Task: estimate the HSE06 ΔSCF result for a Si atom (bonded to 1 F at 1.62 Å and 3 Si at 2.34 to 2.37 Å; bonded to the added F; 1.0 Å into the Si0.75Ge0.25 from the interface) at a Si dangling bond (backed by three Si, a centre of the Pb family) with added F (charge 0; 0.3 Å into the Si0.75Ge0.25 from the interface) in a stack of SiO2 on Si0.75Ge0.25(110) pseudomorphic to Si (remark: atoms' shifts narrowly missed their lab check; one small model of the interface; the frozen core made Si's shifts 12% too large in test molecules).
Answer: Si 2p CLS vs. the mean BE in the defect-free Si0.75Ge0.25 interior 0.99 eV